Simulation summary

Within r²SCAN+rVV10, an M-phase (P21/c) Hf$_{0.5}$Zr$_{0.5}$O$_{2}$ (-111) film with 6 layers of metal ions and vacuum on both sides (Hf and Zr planes in alternation, bare slab, 1 Zn substituted for Hf and 1 O vacancy per 44 Å² cell, dopants at mid-thickness) (remark: not checked against measurements) is found to have an average bond-vector change from doping in the 1-from-surface cation layer, both-face mean of 0.06 Å, an average bond-vector change from doping in the 2-from-surface cation layer, both-face mean of 0.15 Å and an average bond-vector change from doping in the 3-from-surface cation layer, both-face mean of 0.20 Å.